Simulation summary

r2SCAN+rVV10//rev-vdW-DF2 gives the surface reaction CHCHC(a) → CHC(a) + CH(a) over Al-terminated TiAl(110) (γ phase) (remark: the same calculation in rev-vdW-DF2 missed its lab check; the slab's lower magnetic state isn't used) an E_TS − E_IS, with the adsorbed reactant as initial state of 0.45 eV.
r²SCAN gives cubic iridium (Fm-3m, No. 225) (in compression along [111], other stresses relaxed) (remark: past the first instability in r2SCAN) a stiffness of the softest long-wavelength acoustic mode at 10% compressive strain of 110.1 GPa, a stiffness of the softest long-wavelength acoustic mode at 12% compressive strain of 63.7 GPa and a stiffness of the softest long-wavelength acoustic mode at 14% compressive strain of 1.7 GPa.
r2SCAN on r2SCAN+rVV10 geometries predicts that a C atom (bonded to 3 H and Al; one of 2 alike) of intact adsorbed AlMe2Cl on β-Si3N4(0001) with 6.0 NH2 and 6.0 NH per nm² (coverage 0.67 per nm²) has a C Bader charge (ground state) of -0.67 e, a q_Bader(C) with the core hole (hole charge included) of -1.35 e and an adsorbate Bader electron gain in the core-hole state (overstates charge transfer) of 0.07.
HSE06 on r2SCAN+rVV10 geometries gives a free-standing (010) film of 4 cation layers cut from polar orthorhombic (Pca21) ZrO2 (polar axis c, with 2 H2O taken up on each face per 27 Å² cell) (remark: not checked against measurements; it may have no barrier to the lower form; sensitive to the arrangement of H; only metastable; the k-mesh can miss a band edge) a mean IE of the two faces of 8.14 eV, an EA (average of both surfaces) of 2.39 eV and a calculated electronic band gap (counting any surface states) of 5.75 eV.